## TcK₅O₆ (No. 12)
r2SCAN meta-GGA results
avg. Bader charge (K): 0.83 e
avg. Bader charge (Tc): 2.70 e
avg. Bader charge (O): -1.14 e

## SrP₂TeO₈ (No. 14)
r2SCAN meta-GGA results
avg. Bader charge (Sr): 1.72 e
avg. Bader charge (P): 3.87 e
avg. Bader charge (Te): 2.61 e
avg. Bader charge (O): -1.51 e

## SnAgSeS (No. 99)
r2SCAN+rVV10 results
avg. Bader charge (Ag): 0.47 e
avg. Bader charge (Sn): 1.10 e
avg. Bader charge (Se): -0.73 e
avg. Bader charge (S): -0.84 e

## V5WMo4 (P4/mmm)
r2SCAN meta-GGA results
avg. Bader charge (V): 0.66 e
avg. Bader charge (W): -0.78 e
avg. Bader charge (Mo): -0.63 e

## Bi₂TlCs₂ (No. 15)
r2SCAN+rVV10 results
avg. Bader charge (Cs): 0.68 e
avg. Bader charge (Tl): -0.03 e
avg. Bader charge (Bi): -0.67 e

## In₄Ni₂Tm₅ (No. 55)
r2SCAN meta-GGA results
avg. Bader charge (Tm): 1.38 e
avg. Bader charge (Ni): -1.37 e
avg. Bader charge (In): -1.04 e

## InNaI₄ (No. 14)
r2SCAN+rVV10 results
avg. Bader charge (Na): 0.86 e
avg. Bader charge (In): 1.15 e
avg. Bader charge (I): -0.50 e

## AlMnSr₂S₅ (No. 1)
r2SCAN meta-GGA results
avg. Bader charge (Sr): 1.55 e
avg. Bader charge (Mn): 1.34 e
avg. Bader charge (Al): 2.34 e
avg. Bader charge (S): -1.36 e